Computed values

DD-PBE0 on HSE06 geometries predicts that Cd on a lattice site in cubic C (carbon) (Fd-3m, #227) (charge 0, spin 1, about C3v symmetry, nucleus: C with 4 C at 1.48 to 1.56 Å, 1.48 Å from the atom with the most spin, mean of 3 alike) has a ¹³C isotropic hyperfine parameter a_iso of -8.33 MHz, an anisotropic ¹³C HFC A_aniso (A∥ = A_iso + 2A_aniso) of 0.66 MHz and a net spin within the atom's Voronoi cell of -0.003 electrons.
r2SCAN on HSE06 geometries predicts that a defect pair of a Be-for-Si substitution and a P-for-Si substitution in 4H-silicon carbide (4H polytype, charge 0, spin 1/2, on the hexagonal site of Si and the quasi-cubic site of Si, about C1 symmetry, nucleus: C with 1 Be at 1.81 Å and 3 Si at 1.84 to 1.86 Å, 3.2 Å from the atom with the most spin) (remark: in a test radical the isotropic part was over 25% off the all-electron value) has a ¹³C isotropic hyperfine parameter a_iso of 15.5 MHz and an anisotropic ¹³C HFC A_aniso (A∥ = A_iso + 2A_aniso) of 6.51 MHz.